DFT results

Calculations on adsorbed SiH₃SiHSiH₃ on Sc–Si-terminated ScSi(010) (lattice constants ordered c < a < b) with rev-vdW-DF2 yield a d(Si_ads–Sc_surf), shortest of 2.84 Å, a d(H_ads–Sc_surf), shortest of 2.12 Å, a r_max(Si–H), adsorbate-internal bonds of 1.54 Å and a maximum Si-Si bond length within the adsorbate of 2.39 Å.

With rev-vdW-DF2, we obtain for Co(iPr-dad)2 adsorbed on Si-terminated CoSi2(111) precovered with 6.1 Co per nm² (1.49 nm² cell, iPr-dad: 1,4-diisopropyl-1,4-diazabutadiene) a q_Bader(ads) of -0.64 e, a ΔΦ (after minus before adsorption) of -1.39 eV and a largest harmonic frequency of the adsorbed species of 3061 cm-1.

Calculations on Na-doped polar orthorhombic HfO₂ (Pca2₁) with Na on 6.25% of cation sites and charge-compensating vacancies on 4.69% of O sites (zero pressure, single Hf₃₀Na₂O₆₁ SQS realization, uniform (no nucleation or domain walls) switching through the tetragonal phase) with LDA (remark: not checked against measurements; the tetragonal structure is distorted) yield a ferroelectric switching energy barrier of 14.6 meV per formula unit, a ΔE between final and initial polarization states, E_final − E_initial, with dopants kept on their original sites of 8.8 meV per formula unit and a P_s along c (ΔP/2) of 38.7 μC/cm2.

With r²SCAN on r²SCAN+rVV10 geometries, we obtain for reacted SiHMe3 (split into C3H9Si (on Hf and O) and H (on Hf)) on clean m-HfO₂(001) (adsorbate coverage of 0.95 per nm²) (remark: the surface is metastable, as it has a lower form; other products may be lower) a vacuum level with the adsorbate relative to that of the adsorbate-free surface of -0.60 eV.

With r²SCAN+rVV10, we obtain for a short-circuited RhAl/PbZr₀.₅Ti₀.₅O₃/RhAl (001) heterostructure with Rh-terminated RhAl and with PbZr₀.₅Ti₀.₅O₃ in the tetragonal P4mm phase (17 cation planes thick, ending in (Zr,Ti)O2, ordered alloy, CsCl-type RhAl strained to fit the film, abrupt single-domain model, planes counted from the interface that the polarization points away from) (remark: not checked against measurements; the electrode is strained by up to 5.2%) a mean cation Bader charge q_Bader in cation plane 7 of 2.46 e, a mean cation Bader charge q_Bader in cation plane 8 of 1.40 e, a mean cation Bader charge q_Bader in cation plane 9 of 2.46 e, a mean cation Bader charge q_Bader in cation plane 10 of 1.40 e, a mean cation Bader charge q_Bader in cation plane 11 of 2.46 e and a mean cation Bader charge q_Bader in cation plane 12 of 1.40 e.

Calculations on monoclinic (P21/c) Hf0.5Zr0.5O2 with Ca on 3.12% of the cation sites, compensating vacancies on 1.56% of the O sites and uncompensated vacancies on 1.56% of the O sites (stress-free, one quasi-random Zr16Hf15CaO62 cell) with LDA (remark: not checked against measurements) yield a mean static dielectric constant at fixed strain of 18.5, a tr(ε_∞)/3 of 5.31, a smallest principal static relative permittivity, strain-clamped of 15.3, an intermediate principal static κ at fixed strain of 19.3 and a highest principal static k value at fixed strain of 20.8.

With r²SCAN on HSE06 geometries, we obtain for the Hg_Ti defect in tetragonal SrTiO₃ (space group I4/mcm, no. 140) (charge -1, spin 1/2, about C1 symmetry, nucleus: O with 1 Ti at 1.87 Å, 1 Hg at 2.12 Å and 3 Sr at 2.54 to 3.04 Å, 2.12 Å from the atom with the most spin, mean of 2 alike) (remark: this charge is never the stable one; some of the distortion may be the host's own) a C_Q(¹⁷O) of -5.20 MHz and a net unpaired spin inside the atomic Voronoi polyhedron of 0.139 electrons.

With r²SCAN, we obtain for an Pd atom inserted into amorphous WN (relaxed from the largest voids, site-averaged) (remark: not checked against measurements; a learned potential made the glass; an estimate, as the glass settled further at some sites; the glass settled further at some sites) an E_sol (ref. bulk Pd) of 0.96 eV.

With r²SCAN+rVV10, we obtain for the reaction In-O-H* + InMe3 → In-O-InMe2* + CH4 (next cycle's ligand exchange; following O-H* + InMe3 → O-InMe2* + CH4 and then O-InMe2* + H2O → O-InMe(OH)* + CH4 and then O-InMe(OH)* + H2O → O-In(OH)2* + CH4; the grafted In is bonded to one O and one OH of the surface) on SiO₂(101) (α-cristobalite, 4.9 single silanols/nm²) (cell area 1.63 nm²) (remark: this method missed its lab check on barriers; other bonds change too; the reference surface relaxed to a lower form; the starting fragment isn't quite the equation's) an activation barrier for the reverse reaction, starting from the adsorbed products of 1.94 eV.

With HISS, we obtain for B on Si's site with added H near the interface of SiO2 on Si(001) (model 3) (3.5 Å into the Si from interface 1) (remark: one site in one model; shallow levels aren't counted) an equilibrium trap charge state with E_F at E_v of Si of 0.00 e and a q at E_F = E_CBM of Si of -1 e.

Calculations on a Cl atom (bonded to Zr; accepting an H bond from O; one of 4 alike) of intact adsorbed ZrCl4 on AlN(0001), with OH on three in four of the top Al atoms and H2O on the rest (coverage 1.00 per nm²) with r²SCAN+rVV10 (remark: the slab has an unscreened polarization field; the surface is metastable, as it has a lower form; partly dissociated, with a bond stretched by over 18%; a bond of the surface opens) yield a chlorine–zirconium bond length of 2.44 Å, a H-to-acceptor distance in the hydrogen bond received from oxygen of 2.54 Å and a height along the surface normal, measured from the adsorbate-free slab's topmost heavy atom of 2.6 Å.

With r²SCAN, we obtain for the Co_Zn defect in zinc-blende ZnSe (charge-state-specific ground-state geometry) (remark: not checked against measurements) an elastic dipole P at charge 0, with P_ij = P δ_ij (positive for expansion of the host) of -0.9 eV.

With r²SCAN, we obtain for an O atom (bonded to 3 Ga; 3.23 Å from the defect) at interstitial H (charge -1; as a hydroxyl; nearest metals Ga at 2.6 Å, Ga at 2.6 Å, Ga at 2.7 Å, Ga at 2.8 Å and Ga at 3.0 Å) in amorphous In-Ga-O with In:Ga = 1:5 (remark: such values missed their lab check; a learned potential made the glass; metals trap two of the electrons, and in HSE06 such forms are almost never as stable as charge +1; includes a lasting rearrangement of the glass; the sign means little, as η is near 1) a ¹⁷O QCC (C_Q) of -3.86 MHz and an electric field gradient asymmetry parameter of 0.95.

With rev-vdW-DF2, we obtain for *Ni(C₂H₅)Cl → *NiCl + *C₂H₅ on the Al-terminated (100) facet of NiAl a length of the breaking Ni-C bond in the transition state of 3.43 Å, a magnitude of the imaginary frequency at the transition state in the rigid-slab approximation of 99 cm-1, a Bader charge on the adsorbate in the transition state (net) of -2.80 e and a zero-point vibrational energy correction to the forward reaction barrier of -0.04 eV.

With optB86b-vdW on r²SCAN geometries, we obtain for vacancy-mediated Au diffusion in tetragonal NbAl₃ (space group I4/mmm, no. 139) (Al-site species + V_Al pair, chemical-potential range cut off by elemental precipitation or spontaneous vacancies, stability against other compounds not imposed) (remark: the same calculation in r2SCAN missed its lab check; diffusion in real samples may be far faster) a Nb-rich activation energy for diffusion via equilibrium vacancies of 3.30 eV and an Al-rich activation energy for diffusion via equilibrium vacancies of 3.86 eV.

Calculations on a free-standing wire, 0.47 nm across and running along [110], of tetragonal Al₃Ti (space group I4/mmm, no. 139) (D022, Al₄Ti₂ per repeat unit, i.e. 6 atoms) with PBEsol on rescaled r²SCAN geometries (remark: this method missed its lab check on elements' work functions; partly reconstructed from the ideal cut; counted from a Fermi level inside its gap) yield a WF of 4.04 eV.

Calculations on the reaction Zr* + F* + SiH4(g) → ZrH* + SiH3F(g) at the added Zr atom (originally bonded to 6 F) on β-ZrF4(100) with one added ZrF4 unit (1.54 nm² cell) with r²SCAN+rVV10 (remark: not checked against measurements) yield a ligand-uptake reaction energy of 1.15 eV.

Calculations on the gas-phase dissociation AsMe2(OiPr)⁻ → AsMe2⁻ + OiPr with ωB97M-V//ωB97X-D3(BJ) (remark: not checked against measurements; the ion is at best metastable) yield a reaction energy for dissociation at 0 K of 1.82 eV.

With RPBE-D3//r²SCAN+rVV10, we obtain for RuCp2 adsorbed on bare Si(111), with adatoms and rest atoms (2×2) (undissociated, 0.65 molecules/nm²) (remark: the same calculation in r2SCAN+rVV10 missed its lab check; partly dissociated, with a bond stretched by over 18%) an adsorption energy (negative if bound) of -1.89 eV.

Calculations on W on Zr's site in ZrSiO4 (space group I41/amd) (with the pure elements as reservoirs) with HSE06 (remark: a hybrid suits this metal reservoir poorly; not checked against measurements) yield a defect formation energy with E_F halfway between the VBM and CBM of 6.59 eV, an equilibrium charge state for a mid-gap Fermi level of 1 e, a charge-state +2 formation energy (E_F at the VB maximum) of 0.82 eV, a charge-state +1 formation energy (E_F at the VB maximum) of 3.36 eV, a charge-state 0 formation energy (E_F at the VB maximum) of 7.33 eV and a charge-state -1 formation energy (E_F at the VB maximum) of 12.64 eV.

Calculations on the Ru_Ge defect in triclinic ordered GeSe₀.₂₅S₀.₇₅ (space group P-1, no. 2) (atomically ordered alloy, substitution at the 2i Wyckoff site, 3 neighbouring S atoms, average site–S distance 2.44 Å) with r²SCAN+rVV10 yield a shortest Ru–S bond length, q = 0 of 2.37 Å, a Ru off-site displacement, q = 0 of 0.91 Å, a shortest Ru–S bond length, q = -1 of 2.36 Å and a Ru off-site displacement, q = -1 of 0.92 Å.

With r²SCAN+rVV10, we obtain for Ti-doped m-Hf₀.₇₅Zr₀.₂₅O₂ (P21/c), 6.25 cat% Ti (no applied stress, one SQS realization with cell contents Hf₂₃Zr₇Ti₂O₆₄) a calculated density of 8.916 g/cm3 and an effective polar optical phonon frequency of 341 cm-1.

Calculations on Ge_Si–P_Si in beta-Si₃N₄ (charge 0, spin 1/2, about C1 symmetry, nucleus: Si with 4 N at 1.72 to 1.74 Å, 5.93 Å from the atom with the most spin) with HSE06 (remark: this charge is never the stable one) yield a net unpaired spin inside the atomic Voronoi polyhedron of 0.010 electrons, a site-projected net spin of s character (PAW sphere) of 0.003 electrons, a l = 1 component of the spin population in the atom's PAW sphere of 0.004 electrons and an atomic d spin population ρ_d (PAW sphere) of 0.001 electrons.

With r²SCAN, we obtain for Bi-doped diamond (Fd-3m) with [Bi] = 5.5×10²¹ cm⁻³ (3.12 at.% on C sites) (non-SOC calculation, ordered array of neutral impurities, host at its undoped r2SCAN lattice constants) (remark: not checked against measurements; its carriers are neither clearly free nor bound) a doping-induced valence band edge shift (aligned at the host cores) of 0.548 eV, an unfolded weight at the valence band edge E_v of 64 % and a percentage contribution of bismuth to the valence band maximum (VBM) of 15 %.